delta-Pd2Al3, +2% uniaxial strain along [1-100] | r2SCAN | density of electronic states g(E) within roughly 0.2 eV on either side of the Fermi level 0.216 states/eV per atom | E_strain 3.446 meV per atom | uniaxial stress (tension positive) 3.442 GPa
C6H9BrN2Se2 (No. 15), on the lattice of C6H9BrN2S2 | DD-RSH-CAM | calculated energy band gap 4.86 eV